Simulation summary

NbNiSn [P6_3/mmc, #194] was studied in r2SCAN+SOC, where its density of states within about 0.4 eV of the Fermi energy equals 0.781 states/eV per atom.

Mg3Ag3Sn [P6_3/m, #176] was studied in optB88-vdW, where its density of states within about 0.4 eV of the Fermi energy equals 0.292 states/eV per atom.

Within HSE06, Ag substituting for Cu (site 1 of 4) in Cu10Sn3 [P63/m] (1 in 20) is found to have a density of states within about 0.4 eV of the Fermi energy of 0.176 states/eV per atom.

Within PBEsol, a neutral Al vacancy in La2Au2Al [P4/mbm] (30-atom cell) is found to have a density of states within about 0.4 eV of the Fermi energy of 0.743 states/eV per atom.

The neutral tantalum vacancy in TaPd6Bi [P4/mmm, #123] (32-atom supercell) was studied in LDA, where its density of states within about 0.4 eV of the Fermi energy equals 0.455 states/eV per atom.

A tellurium atom occupying an arsenic lattice site in B8 AlAs (site fraction 1/18) was studied in r²SCAN (remark: doubtful), where its density of states within about 0.4 eV of the Fermi energy equals 0.113 states/eV per atom.

Within TM, Sr2MgAg [Fm-3m, #225] is found to have a density of states within about 0.4 eV of the Fermi energy of 0.838 states/eV per atom.

Within HSE06, a zinc atom occupying a copper lattice site in MgAgCu [P4/nmm, #129] (site fraction 1/8) is found to have a density of states within about 0.4 eV of the Fermi energy of 0.234 states/eV per atom.

Within r²SCAN, La2RuZn3 [R-3m, #166] is found to have a density of states within about 0.4 eV of the Fermi energy of 0.732 states/eV per atom.

Within HISS, a ruthenium atom occupying an iron lattice site in La2FeIr3P4 [P-4m2, #115] (site fraction 1/4) (remark: doubtful: the cell isn't fully relaxed) is found to have a density of states within about 0.4 eV of the Fermi energy of 0.275 states/eV per atom.

Yb5Ag3 [Fmmm, #69] was studied in SOGGA11, where its density of states within about 0.4 eV of the Fermi energy equals 0.587 states/eV per atom.

A manganese atom occupying a chromium lattice site (site 1 of 2) in MoCrC2 [P-3m1, #164] (site fraction 1/8) was studied in r2SCAN+rVV10, where its density of states within about 0.4 eV of the Fermi energy equals 0.459 states/eV per atom.

Within r2SCAN+SOC, a germanium atom occupying an aluminum lattice site (next to 6 Ag, 7 Al and 1 Y) in YAg5Al7 [C2, #5] (site fraction 1/14) is found to have a density of states within about 0.4 eV of the Fermi energy of 0.240 states/eV per atom.

Within HSE06, Sn2SiGe2 [Cm, #8] is found to have a density of states within about 0.4 eV of the Fermi energy of 0.025 states/eV per atom.

Within SOGGA, the neutral tin vacancy in Hf2Ni9Sn [P4/mmm, #123] (48-atom supercell) is found to have a density of states within about 0.4 eV of the Fermi energy of 0.847 states/eV per atom.

Within optB88-vdW, Ba2WAlO6 [Fm-3m, #225] is found to have a density of states within about 0.4 eV of the Fermi energy of 0.459 states/eV per atom.